With r2SCAN, we obtain for an ordered alloy formed by replacing 1 out of every 16 Ge atoms with Zn in Ge (Fd-3m, #227) (charge-neutral Ge$_{15}$Zn cell with F-43m symmetry, sheared on the (111) plane in the [11-2] direction, remaining stresses relaxed to zero) a strain normal to the shear plane at 1.4% shear strain of 0.0 %, a strain normal to the shear plane at 3.5% shear strain of 0.0 %, a strain normal to the shear plane at 7% shear strain of 0.0 %, a strain normal to the shear plane at 10.5% shear strain of -0.1 %, a strain normal to the shear plane at 14% shear strain of -0.2 % and a strain normal to the shear plane at 17.5% shear strain of -0.3 %. With r2SCAN, we obtain for VAl$_{3}$ (I4/mmm, #139) (D0₂₂-type, [010] shear on (001), only the resolved shear stress nonzero) a strain normal to the shear plane at 21% shear strain of 3.3 %. Calculations on Ga$_{2}$O$_{3}$ (R-3c, #167) (corundum-type, under pure shear stress along [2-1-10] on (0001)) with r2SCAN yield a strain normal to the shear plane at 15.1% shear strain of 1.4 %, a strain normal to the shear plane at 15.8% shear strain of 1.5 %, a strain normal to the shear plane at 16.2% shear strain of 1.6 %, a strain normal to the shear plane at 16.6% shear strain of 1.8 % and a strain normal to the shear plane at 17.5% shear strain of 2.8 %. Calculations on WC (P-6m2, #187) (WC-type, (11-20)[0001] shear, other stress components relaxed) with r2SCAN yield a strain normal to the shear plane at 21% shear strain of 2.9 %, a strain normal to the shear plane at 24.5% shear strain of 3.8 % and a strain normal to the shear plane at 28% shear strain of 4.7 %. With r2SCAN, we obtain for AlAs (F-43m, #216) ((111)[11-2] shear with a fixed superimposed hydrostatic pressure of 8 GPa, other stresses relaxed to their hydrostatic values, stress and strain in excess of the hydrostatic preload) a strain normal to the shear plane at 1.4% shear strain of 0.0 %, a strain normal to the shear plane at 3.5% shear strain of 0.0 %, a strain normal to the shear plane at 7% shear strain of 0.0 %, a strain normal to the shear plane at 10.5% shear strain of 0.0 %, a strain normal to the shear plane at 14% shear strain of -0.1 % and a strain normal to the shear plane at 17.5% shear strain of -0.3 %. With r2SCAN, we obtain for an ordered alloy with Y on 1 of 4 Al sites in AlN (P63mc) (wurtzite structure, neutral Al3YN4 cell of symmetry P3m1, Y fills whole (0001) planes, in shear on (10-10) along [-12-10], other stresses relaxed) (remark: the cell distorts with no load, and only one orientation of that was followed; a plane has slipped, so the cell is no longer wurtzite) a strain normal to the shear plane at 21% shear strain of 3.2 % and a strain normal to the shear plane at 24.5% shear strain of 3.8 %. Calculations on Zr (P6$_{3}$/mmc, #194) (under (10-10)[-12-10] shear, all other stress components relaxed) with r2SCAN yield a strain normal to the shear plane at 1.4% shear strain of 0.0 %, a strain normal to the shear plane at 3.5% shear strain of 0.1 %, a strain normal to the shear plane at 5.2% shear strain of 0.3 %, a strain normal to the shear plane at 6.1% shear strain of 0.5 %, a strain normal to the shear plane at 7% shear strain of 0.7 % and a strain normal to the shear plane at 7.9% shear strain of 0.9 %.